First-principles data

According to HSE06@PBE, a 2D slab of BiSbS3 in #160 (3 layers) has a calculated Eg of 0.96 eV.